{"compound": "amorphous form of InGaZnO4", "system": "O atom (bonded to 1 In and 2 Ga; 2.84 Å from the defect) at an O vacancy (charge 0; the missing O was bonded to 2 In and 1 Ga; nearest metals In at 1.4 Å, Ga at 1.7 Å, In at 2.2 Å, Ga at 3.7 Å and Ga at 3.7 Å)", "method": "DFT-r2SCAN", "remark": "such values missed their lab check; a learned potential made the glass", "¹⁷O NMR quadrupolar coupling parameter C_Q [MHz]": 6.96, "η_Q": 0.03}